Computed values

* clean Cu(111), Se atom (bonded to 2 H, and to Cu of the surface) of intact adsorbed H2Se, 1.14 nm⁻² coverage: RPBE ΔSCF on r2SCAN+rVV10 geometries (remark: not checked against measurements) Se 3d5/2 CLS relative to Se coordinated to 2 H in an isolated H2Se molecule, with the pre-adsorption surface work function added -1.59 eV
* clean Rh(111), Se atom (bonded to 3 Rh of the surface) of reacted H2Se (split into Se (on Rh) and 2 × H (on Rh)), 1.01 nm⁻² coverage: PBEsol ΔSCF on r2SCAN+rVV10 geometries (remark: not checked against measurements; other products may be lower) Se 3d5/2 CLS relative to Se coordinated to 2 H in an isolated H2Se molecule, with the pre-adsorption surface work function added -2.95 eV
* bare Ir(111), Se atom (bonded to 3 Ir of the surface) of reacted H2Se (split into Se (on Ir) and 2 × H (on Ir)), coverage 0.98 per nm²: r2SCAN ΔSCF on r2SCAN+rVV10 geometries (remark: not checked against measurements; other products may be lower) Se 3d5/2 CLS relative to Se coordinated to 2 H in an isolated H2Se molecule, with the pre-adsorption surface work function added -2.52 eV, initial-state Se 3d5/2 CLS vs Se bonded to 2 H in H2Se(g), after adding Φ of the adsorbate-free surface 1.82 eV, final-state (FS) term of the Se 3d5/2 CLS (ref. Se bound to 2 H in H2Se gas, adsorbate-free surface WF added) -4.34 eV
* gaseous diethylselenium (SeEt2), Se atom (bonded to 2 C), free molecule: r2SCAN ΔSCF on r2SCAN+rVV10 geometries (remark: its lab check passed, but lacked some of these elements) shift in Se 3d5/2 core ionisation energy relative to selenium attached to 2 H in H2Se gas -1.71 eV, Se 3d5/2 initial-state shift vs. Se bound to 2 H in H2Se(g) -0.80 eV, final-state contribution to the Se 3d5/2 core-level shift relative to Se bonded to 2 H in gas-phase H2Se -0.91 eV
* p(2×2) asymmetric-dimer reconstruction of clean Si(100), Se atom (in HSe; bonded to H, and to Si of the surface) of reacted H2Se (split into HSe (on Si) and H (on Si)), 0.85 nm⁻² coverage: r2SCAN ΔSCF on r2SCAN+rVV10 geometries (remark: not checked against measurements; other products may be lower) shift in Se 3d5/2 core ionisation energy relative to selenium attached to 2 H in H2Se gas -2.91 eV, Se 3d5/2 initial-state shift vs. Se bound to 2 H in H2Se(g) -0.04 eV, final-state contribution to the Se 3d5/2 core-level shift relative to Se bonded to 2 H in gas-phase H2Se -2.87 eV
* bare Mo(110), Se atom (bonded to 4 Mo of the surface) of reacted H2Se (split into Se (on Mo) and 2 × H (on Mo)), coverage 0.89 per nm²: PBEsol ΔSCF on r2SCAN+rVV10 geometries (remark: not checked against measurements; other products may be lower) Se 3d5/2 CLS relative to Se coordinated to 2 H in an isolated H2Se molecule, with the pre-adsorption surface work function added -3.43 eV